Simulation summary

HCOOH adsorbed on Pt(111) / rev-vdW-DF2 (remark: this method missed its lab check on binding energies) / Gibbs adsorption energy within the harmonic approximation at 200 °C and 10 Pa: 0.58 eV / Gibbs adsorption energy within the harmonic approximation at 300 °C and 10 Pa: 0.82 eV / Gibbs adsorption energy within the harmonic approximation at 400 °C and 10 Pa: 1.06 eV
MoOBr3 on Si-terminated Mo5Si3(110) / rev-vdW-DF2 / adsorption-induced change in zero-point energy: 0.03 eV / q_ads (Bader): -1.63 e / work function shift on adsorption at 1 adsorbate per 1.01 nm²: 0.66 eV / highest unscaled harmonic adsorbate frequency ω_max: 698 cm^-1